Simulation summary

formula, method, remark, formation energy w.r.t. NH3(g) + H2(g) [eV]
NH bound to the silicon-terminated (10-11) face of hexagonal-phase MoSi2, rev-vdW-DF2, this method missed its lab check, -0.66